According to r²SCAN, tetragonal KTi2F7 (space group I4/mmm) has a magnetization M of 0.00 μB/atom.
According to r²SCAN+rVV10, cubic Hf3InN (space group Pm-3m) has a magnetization M of 0.00 μB/atom.